Compound & Space group & System & Method & Filled surface states above valence top [eV] & Tensile surface stress averaged over directions [N/m] \\
\hline
Ni3Fe4(PO4)6 & P-1 & (010) surface, ending in half a plane of O over half a plane of O and FeO & r2SCAN+U & 0.18 & 2.5 \\
BaAlSiH & P3m1 & (11-20) surface, ending in BaAlSiH over BaAlSiH & r²SCAN & 0.13 & 1.2 \\